Computed values

compound; symmetry; system; functional; result
TiSiGe; Fdd2; (100) surface, 6.1 Å film; GGA-PBEsol; "mean nearest-neighbour distance 2.509 angstrom; z_max − z_min of the slab's atomic positions 5.109 angstrom; shortest interatomic distance 2.464 angstrom"
BN; P-6m2; sheet, 2 layers; rVV10; "mean nearest-neighbour distance 1.455 angstrom; distance between the outermost atomic planes 3.346 angstrom; mean spacing of neighbouring layers 3.345 angstrom"